Compound; System; Functional; Remark; ⁹¹Zr Fermi contact term A_iso [MHz]
m-zirconia; substitutional technetium impurity at the zirconium site, charge -3, spin 1, about C1 symmetry, nucleus: Zr with 7 O at 2.13 to 2.30 Å and 1 Tc at 2.71 Å, 2.71 Å from the atom with the most spin; DD-PBE0 on HSE06 geometries; "hardly checked against measurements for such a metal; this charge is never the stable one; the ground state is unsure; the isotropic part is numerically unsure by about 3 MHz; the isotropic part lacks core polarization"; -2.77